Formula & Symmetry & Case & Theory & Remark & Result \\
\hline
monoclinic HfO2 & P2_1/c, No. 14 & defect pair of substitutional Al on the Hf site and substitutional Zr on the Hf site (Al_{Hf}–Zr_{Hf}), charge 0, spin 1/2, about C1 symmetry, nucleus: O with 3 Hf at 2.04 to 2.17 Å, 2.74 Å from the atom with the most spin & r²SCAN on HSE06 geometries & a lower, rearranged state exists; in a test radical the isotropic part was over 25% off the all-electron value & a_iso(¹⁷O) -11.5 MHz; electron–nuclear dipolar coupling constant T for ¹⁷O (A∥ = A_iso + 2T) -9.30 MHz \\
Mg3Pt & P6_3cm, No. 185 & after r2SCAN structural relaxation & LAK + Boltzmann transport with a constant mean free path & not checked against measurements & transverse orbital magnetoresistance ratio averaged over three axes for field times mean free path of 100 T nm 10 %; transverse orbital magnetoresistance ratio averaged over three axes for field times mean free path of 1000 T nm 150 %; ordinary (orbital) longitudinal magnetoresistance averaged over three axes at a field–mean-free-path product of 100 T nm 4.2 %; ordinary (orbital) longitudinal magnetoresistance averaged over three axes at a field–mean-free-path product of 1000 T nm 45 % \\
the reaction AlH(CH3)2* → AlH(CH3)* + CH3* on Al-terminated γ-TiAl(110) precovered with 3.7 CH3CH(CH3)O per nm² & - & 1.37 nm² cell & rev-vdW-DF2 & this method missed its lab check on clean surfaces' barriers; an adsorbed state may be short-lived; the layer rearranges into a higher form than its reference, and a lower one may exist; the search may have missed a lower arrangement of the layer; the barrier may be far too high, as the top wasn't joined to the reactant; no saddle, as the path falls straight to the products; further bonds break past the saddle & barrier along the proposed path, relative to the adsorbed reactant 0.80 eV \\
cubic SrTiO3 & - & Mo in an interstitial position (Mo_{i}) & DD-RSH-CAM & a lower state may be missing; less sure for a partly filled d or f shell; this method missed its lab check & (5+/4+) defect level below the bottom of the conduction band 2.11 eV \\
La2O3 in non-crystalline form & - & reaction La-O + NH3 → La-NH2 + H-O of one molecule with one La-O bond, at one 2.55 Å bond picked for a low transition state, with the attacked La bonded to 6 O, and the leaving O to 4 La at angles of 89°, 94° and 122° to the bond, with the molecule beside it, before it reacts & r²SCAN+rVV10 & a learned potential made the glass; other bonds change too & Bader charge on the attacked La atom 2.06 e; Bader charge of the leaving oxygen -1.38 e; Bader effective charge of the N atom originating from the molecule -1.42 e; Bader effective charge of the H atom that undergoes transfer 0.46 e \\
Si(111)–OH (one Si–OH bond on each surface Si) & - & In atom (in C2H6In; bonded to 2 C, and to O of the surface) of reacted InMe3 (split into C2H7InO (with OH from the slab, with no bond to the surface) and CH3 (on Si)), areal coverage of 0.87 per square nanometer & r²SCAN on r²SCAN+rVV10 geometries & an idealized termination; other products may be lower; less sure, as electrons probably drifted into a level that the hole pulls down & Bader charge on In in the core-hole state, including the charge of the hole 1.70 e; ΔN_Bader of the adsorbate (core-hole state minus ground state, overestimates charge transfer) 0.26 \\
beta-Ga2O3 & C2/m & Fe on Ga's site next to Hf on Ga's site, in its lowest form at each charge & DFT (r2SCAN) & not checked against measurements & defect relaxation volume for q = 0 11.9 Å3 \\
unsupported ultrathin film of rutile-phase SnO2 (P42/mnm) consisting of 2 cation planes parallel to (110) & - & without adsorbed species & r²SCAN+rVV10 & this method missed its lab check & bulk-referenced out-of-plane strain between cation planes 1 and 2 (labeled from the surface, two-face average) 2.7 % \\